Q: What does r²SCAN give for an H atom (of a hydroxyl; nearest O at 0.971 and 2.48 Å; its O has Ga at 2.04 Å (which has 6 O), In at 2.32 Å (5 O), In at 2.39 Å (6 O)) at interstitial H (charge +1; as a hydroxyl; nearest metals Ga at 2.4 Å, In at 2.6 Å, Ga at 2.9 Å, In at 2.9 Å and In at 3.1 Å) in indium gallium oxide (amorphous, 2 In per 1 Ga) (remark: such values missed their lab check, which had only other elements; a learned potential made the glass)?
A: The C_Q(²H) is 0.286 MHz and the electric field gradient asymmetry parameter is 0.04.